First-principles data

| crystal | symmetry | functional | N(E) within ~0.4 eV of E_F [states/eV per atom] |
|---|---|---|---|
| HfV2H4 | I41/a | r²SCAN | 0.449 |